Calculated properties

GGA-PBEsol run on intergranular diffusion of Fe along the Σ9 (221)[1-10] symmetric tilt boundary in fcc Cu (remark: the same calculation in r2SCAN missed its lab check) finished: substitutional Fe energy relative to the most stable Fe site there = 0.00 eV, E(Fe_Cu + V_Cu pair) − E(most stable Fe state there) = 0.70 eV, relative energy of the Fe interstitial or interstitialcy, referenced to the most stable Fe state there = 1.05 eV